Mg2NbPd2Au in I4/mmm
functional: DFT-PBEsol
incompressibility: 129 GPa

Ca5TeSe4 in Immm, at 0.5 GPa
functional: DFT-r2SCAN
lowest ω_opt(Γ) (< 0 if imaginary): 69.68 cm^-1
one-third of the trace of the high-frequency dielectric tensor: 5.290
direction-averaged n(0): 2.300

MgYAgAu in I4/mmm
functional: DFT-r2SCAN
N(E) within ~0.4 eV of E_F: 0.505 states/eV per atom
Γ-point frequency of the computational cell's topmost phonon branch: 223.9 cm^-1
mixing enthalpy with respect to P4/mmm MgYAu2 and P4/mmm MgYAg2: -10.82 meV atom⁻¹

Ge4Se3Te in Cmmm
functional: r²SCAN+SOC
atomic volume: 23.3 A^3/atom